First-principles data

## SiO₂ (amorphous, 4.1 surface OH per nm²), C atom (in C2H8NSi; bonded to 2 H, N and C) of the adsorbed product of the step O-SiH2(NEt2)* → O-SiH2(NHEt)* + CH2=CH2 (earlier: SiH2(NEt2)2 binds at O-H and loses NEt2 as HNEt2), adsorption density 0.69 nm⁻²
r2SCAN ΔSCF on r2SCAN+rVV10 geometries results
remark: not checked against measurements; one small patch, and a learned potential made the glass; the surface is metastable, as it has a lower form; the product may have lower forms
ΔEB C 1s (ref. C bonded to 2 H, N and C in gaseous BDEAS): 0.38 eV
initial-state part of the C 1s shift (relative to C bonded to 2 H, N and C in gaseous SiH2(NEt2)2): 0.89 eV
final-state (screening) part of the C 1s shift (relative to C bonded to 2 H, N and C in gaseous SiH2(NEt2)2): -0.51 eV